1. bare Mo(110) versus amorphous Si3N4 with 4.3 NH2 and 4.3 NH per nm², initial uptake of bis(cyclopentadienyl)dihydridomolybdenum after the inhibitor bis(dimethylamino)dimethylsilane (100 Pa; a layer with a one-molecule gap in each cell wherever it stays), precursor at 10 Pa: transition-state theory on r²SCAN+rVV10 (no better than guessing on published processes) (remark: this method missed its lab check on sticking probabilities; first steps on ideal surfaces, not a film's selectivity; one patch of a glass that a learned potential made; the slab has a lower form; this approach missed its lab check on selectivity; uptake on Mo(110) may be too high) lg of the substrate-to-substrate uptake rate ratio, Mo(110) divided by Si₃N₄, T = 150 °C 21.8, lg of the substrate-to-substrate uptake rate ratio, Mo(110) divided by Si₃N₄, T = 250 °C 18.7, lg of the substrate-to-substrate uptake rate ratio, Mo(110) divided by Si₃N₄, T = 350 °C 16.6